Simulation summary

Co₂InS₂ [I4/mmm] | PBEsol (remark: doubtful) | unit-cell edge length c 12.54 angstrom
AlCo₆Ga [P4/nmm], m/n superlattice, m = 2, n = 2 | PBEsol (remark: doubtful) | unit-cell edge length c 13.50 angstrom
ZnHfO3 [R3c] | HSE06 (remark: doubtful: two programs disagree under PBEsol) | unit-cell edge length c 14.30 angstrom